DFT results

Cr$_5$Ir (P4/mmm, no. 123), Fe-for-Ir substitution, 1 in every 4 substituted
functional: DFT-r2SCAN
remark: doubtful
electronic density of states near the Fermi level (within about 0.4 eV): 0.571 states/eV per atom
spin polarization near E$_F$: 76.61 %
total magnetic moment per cell: 11.18 μ_B
maximum spin magnetic moment on a single atom: 2.712 μ_B

hexagonal Sb$_2$Te, Co-for-Sb substitution (site 3 of 3), 1 in every 24 substituted
functional: rVV10
ΔE$_{sub}$: 1.77 eV

Sr$_2$Au$_2$Al (Fdd2, no. 43), (100) facet, 10.8 Å thick film
functional: DFT-HSE06
work function Φ: 2.92 eV

CsRb$_2$Ag$_3$AsP (R3m, no. 160)
functional: DFT-PBEsol
K$_0$: 25 GPa

VWGeSi$_3$ (P4mm, no. 99)
functional: DFT-PBEsol
electronic density of states near the Fermi level (within about 0.4 eV): 0.319 states/eV per atom

Pd2In (Pnma), (001) surface, 16.5 Å film
functional: DFT-r2SCAN
surface energy: 1.31 J/m2

Co5Ni2 (C2/m)
functional: PET-OMat-S (machine-learned potential)
remark: without LO-TO splitting
maximum zone-center phonon frequency (no LO-TO splitting): 254 cm-1

Al$_4$Hf$_2$ZrC$_6$ (R3m, no. 160), Sn-for-Al substitution (site 3 of 4), 1 in every 16 substituted
functional: r²SCAN+SOC
remark: doubtful: it includes the strain energy of another functional's geometry
ΔE$_{sub}$: 2.11 eV

TiNbGe (P$\bar{6}$2m, no. 189), neutral Nb monovacancy, 27-atom host supercell, chemical potentials taken from the elemental phases
functional: DFT-HSE06
remark: doubtful: it includes the strain energy of another functional's geometry
energy of formation: 2.79 eV

MgRh$_2$Si (Fm$\bar{3}$m, no. 225), neutral Rh monovacancy, 32-atom host supercell, chemical potentials taken from the elemental phases
functional: DFT-r2SCAN
energy of formation: 1.33 eV

La$_5$Si$_3$O (Fmmm, no. 69), S-for-O substitution, 1 in every 4 substituted
functional: WC
remark: doubtful: it includes the strain energy of another functional's geometry
ΔE$_{sub}$: 3.01 eV

C14 SmOs$_2$, (10$\bar{1}$0) facet, 13.7 Å thick film
functional: DFT-PBEsol
total magnetic moment per atom: 1.81 μB/atom

YScIrNi (F$\bar{4}$3m, no. 216)
functional: PBEsol+DMFT
long-time d-shell moment in the paramagnet (maximum over sites): 0.100 μ_B
largest instantaneous d-shell magnetic moment: 0.994 μ_B
QP mass enhancement: 1.163

Ca$_2$PtO$_4$ (Pbam, no. 55), (100) facet, 8.6 Å thick film
functional: SCAN+rVV10
calculated electronic band gap: 0.49 eV

BaMg2P2O8 (P-3), (10-11) surface, 12.0 Å film
functional: DFT-r2SCAN
surface energy: 0.50 J/m2

2H-tungsten diselenide, Ge-for-W substitution, 1 in every 18 substituted
functional: DFT (LDA)
remark: doubtful: the moment doesn't fit the electron count, so bands are partly filled on this k-mesh
calculated max. energy gap near E$_F$: 0.475 eV
calculated gap between the highest occupied and lowest unoccupied levels: 0.000 eV
lab value: undoped WSe2 (2H, P63/mmc): band gap 1.2 eV (bulk, indirect)

Zr5TiC6 (C2/m), (100) surface, 6.9 Å film
functional: DFT-r2SCAN
average nearest-neighbour interatomic distance: 2.235 Å
slab thickness between the outermost nuclei: 4.574 Å
smallest interatomic separation: 2.209 Å

monoclinic ReMo$_2$S$_4$Se$_2$ (Cm), isolated sheet, N = 2 layers
functional: r²SCAN+D3(BJ)
calculated electronic band gap: 0.00 eV

MoVS$_4$, As-for-S substitution (next to 2 Mo and 1 V) in a sheet, 1 in every 24 substituted
functional: r²SCAN+SOC
electronic density of states near the Fermi level (within about 0.4 eV): 0.510 states/eV per atom

Mg2Si (Fm-3m), Se substituting for Si, 1 in 16
functional: PBEsol+D3(BJ)
remark: doubtful
total magnetic moment per cell: 0.001 μ_B

CaNiSi$_2$ (P6$_3$/mmc, no. 194), (11$\bar{2}$0) facet, 9.6 Å thick film
functional: HISS
electronic density of states near the Fermi level (within about 0.2 eV): 0.282 states/eV per atom

La3PdZn, (110) film, about 10 Å thick (on the ordered crystal's own axes), with Ce for the outermost La
functional: DFT-PBEsol
total magnetic moment per atom: 0.04 μB/atom

Ga2Al2NP3 (P3m1), (11-20) surface, 9.2 Å film
functional: SCAN+rVV10
calculated electronic band gap: 1.90 eV

AgGa$_6$ (P4/mmm, no. 123)
functional: vdW-DF3-opt2
electronic density of states near the Fermi level (within about 0.4 eV): 0.368 states/eV per atom

Fe$_7$Co$_2$ (P$\bar{3}$m1, no. 164)
functional: DFT-PBEsol
unit-cell parameter a: 3.965 Å
cell length c: 7.280 Å
mass density: 8.524 g/cm3
average nearest-neighbour interatomic distance: 2.418 Å
smallest interatomic separation: 2.415 Å

Rh3Cu (R-3m), (11-20) surface, 8.0 Å film
functional: DFT-HSE06
work function Φ: 4.30 eV

CeCoSi$_2$ (Cmcm, no. 63), Al-for-Si substitution (3-fold site), 1 in every 16 substituted
functional: DFT-r2SCAN
ΔE$_{sub}$: 0.88 eV

CdInGaSiAs$_4$ (I$\bar{4}$, no. 82)
functional: DFT-r2SCAN
atomic volume: 24.7 Å^3/atom

Ga7NAs6 (I-4m2), In substituting for Ga (site 2 of 4), 1 in 14
functional: PBEsol+D3(BJ)
remark: doubtful: it includes the strain energy of another functional's geometry
ΔE$_{sub}$: 0.52 eV

Ta$_6$Mo$_5$Co (Immm, no. 71)
functional: r²SCAN+rVV10
formation energy per atom: -0.17 eV atom⁻¹

K$_5$PdO$_2$Br (P4/mmm, no. 123), neutral antisite Pd on the Br sublattice, 36-atom host supercell, chemical potentials taken from the elemental phases
functional: PET-OMat-S (machine-learned potential)
energy of formation: 4.00 eV

Hf$_4$SnS$_3$Se$_7$ (P3m1, no. 156)
functional: PET-OMat-S+D3(BJ) (machine-learned potential)
formation energy per atom: -1.23 eV atom⁻¹